Crystal, Symmetry, Case, Functional, Remark, Result
Ag substituting for Cu at the (211) twin boundary in θ-CuAl2, -, 1.36 solute atoms per nm², r2SCAN meta-GGA, not checked against measurements; may include another fault beside the boundary, "segregation energy relative to the equivalent site in bulk CuAl2 (negative if bound), most stable site -0.17 eV"
reaction Ni(EtCp)2* → Ni(EtCp)* + (EtCp)* on Al/Ni-terminated NiAl(110) precovered with 21.9 Ni per nm², -, surface cell area 1.64 nm², harmonic transition-state theory on r2SCAN+rVV10//rev-vdW-DF2, "the same calculation in rev-vdW-DF2 missed its lab check on clean surfaces' barriers; may include the slab's own magnetism; the program warned about an electronic state; the path may rise further; only an estimate, as no saddle converged; may be too fast, as any rise to the separated fragments isn't counted", log₁₀ of the forward rate constant kf (s⁻¹) at 200 °C 4.1; log₁₀ of the forward rate constant kf (s⁻¹) at 300 °C 5.6; log₁₀ of the forward rate constant kf (s⁻¹) at 400 °C 6.6; log10 of the reaction probability per incident gas molecule at 300 °C 0.0
a shorted capacitor of polar (Pca21) Hf0.5Zr0.5O2 (001) between W(110) electrodes, -, "8 cation planes thick, ordered alloy, bcc W strained to fit the film, abrupt single-domain model, polarization counted from cubic fluorite, with Ta in place of the metal of the electrode's first plane at its top interface, polarized away from the top interface", LDA on r2SCAN+rVV10 geometries, the same calculation in HSE06 missed its lab check, electron Schottky barrier height with polarization pointing away from the interface 1.10 eV; electron Schottky barrier height with polarization pointing toward the interface 1.68 eV; φBp at the interface where P points from the electrode into the film 2.91 eV; hole barrier height for polarization directed toward the interface 2.33 eV
(CH3)3CNH2 on Cl-precovered Ir(111) (6.8 Cl/nm²), -, surface cell area 1.03 nm², rev-vdW-DF2, -, net Bader charge of the adsorbate 0.30 e; ΔΦ_ads -0.53 eV; ω_max of the adsorbate (harmonic) 3277 cm-1
4H-carborundum, -, "Ag(Si), 4H polytype, charge -2, spin 1/2, on the hexagonal site of Si, about C1 symmetry, nucleus: C with 4 Si at 1.87 to 1.90 Å, 2.91 Å from the atom with the most spin", HSE06 hybrid DFT, -, smallest-magnitude principal value of the ¹³C hyperfine tensor 7.21 MHz; A(¹³C) principal value (second largest in magnitude) 7.31 MHz; A(¹³C) principal value (largest in magnitude) 24.1 MHz; core-polarization contribution to the ¹³C isotropic hyperfine coupling constant -6.19 MHz
monoclinic ZrO2, P21/c, "Bi on Zr's site, net spin 1 μB at charge 0 and 0 μB at charge -1", HSE06 hybrid DFT, one charge is never the lowest (negative U); the host also self-traps holes; such values missed their lab check, FWHM at 0 K of the luminescence from hole capture by a centre of charge -1 0.53 eV
amorphous phase of In-Ga-Zn-O with 2:1:2 cation stoichiometry, -, "Zn atom (bonded to 4 O; 2.82 Å from the defect) at interstitial H (charge -1; as H on metal; nearest metals In at 1.8 Å, Zn at 1.9 Å, Ga at 2.7 Å, Zn at 2.8 Å and In at 3.6 Å)", r2SCAN meta-GGA, "not checked against measurements; a learned potential made the glass; usually not the lowest form at this charge; includes a lasting rearrangement of the glass; without the cell's charged background, about 0.2 eV higher per unit of positive charge; with the core hole its sign may differ", "initial-state Zn 1s binding energy relative to the average for zinc in the defect-free film 0.07 eV; Zn 1s binding energy shift in the initial-state approximation, relative to the same atom without the defect 0.14 eV"
monoclinic gallia, -, "C(O)–Fe(Ga) center, charge +1, spin 2, on the Ga site with 6 O at a mean 2.00 Å and the O site with 3 Ga at a mean 1.87 Å, about Cs symmetry, nucleus: Ga with 3 O at 1.83 to 1.90 Å and 1 C at 1.99 Å, 3.32 Å from the atom with the most spin, mean of 2 alike", PBEsol on HSE06 geometries, may be spin-contaminated; the isotropic part lacks core polarization, A_iso(⁶⁹Ga) 27.3 MHz; axial hyperfine coupling constant b of ⁶⁹Ga (with A∥ = a + 2b) -1.12 MHz